DFT results

At the hybrid DFT (HSE06) level, ordered CaTe0.2S0.8 (space group R-3m, rhombohedral) shows a theoretical bandgap energy of 1.82 eV.